DFT results

GeSiCSn (P3m1), neutral point defect Sn_Ge, 36-site supercell, all Δμ = 0 relative to the elemental phases / PBEsol (remark: doubtful: it includes the strain energy of another functional's geometry) / E_f: 0.83 eV